Formula; Case; Theory; Remark; Intrinsic-atomic-orbital (IAO) charge of C (ground state) [e]
SiO2 on the polar faces of 4H-SiC (model 4); "C atom (bonded to 3 C at 1.45 to 1.54 Å; 1.4 Å from the defect's centre; 1.3 Å into the 4H-SiC from the interface at the Si face (0001) of 4H-SiC) at a regular C-C bond with added 2 F (charge +1; spin moment 1 μB; 0.1 Å into the 4H-SiC from the interface at the Si face (0001) of 4H-SiC) in a stack"; HSE06; "one small model of the interface; the passivant doesn't stay bonded at the defect; a bond of the stack has broken; the named bond stays whole, and another breaks"; 0.24